Crystal & Symmetry & Functional & Magnetic moment [μB per atom] \\
\hline
Cu16Zn8Ge7TeS32 & P-4 & r²SCAN & 0.0 \\
Sb5Te & C2/m & r2SCAN+D4 & 0.0 \\